Calculated properties

[GGA-PBEsol] tetragonal W4Ag [I4/mmm], Au-on-Ag substitution, on 1 of 5 sublattice sites: substitution energy = -0.77 eV
[DFT-LDA] tetragonal Ta4N5 [I4/m], S-on-N substitution (5-fold site), on 1 of 20 sublattice sites (remark: doubtful: it includes the strain energy of another functional's geometry): substitution energy = 2.70 eV
[PET-MAD-S 1.6 (machine-learned potential)] rocksalt yttrium antimonide, Hf-on-Y substitution, on 1 of 16 sublattice sites: substitution energy = 1.91 eV
[GGA-PBEsol] cubic Co3NiFe8 [Pm-3m], In-on-Fe substitution, on 1 of 16 sublattice sites: substitution energy = -0.41 eV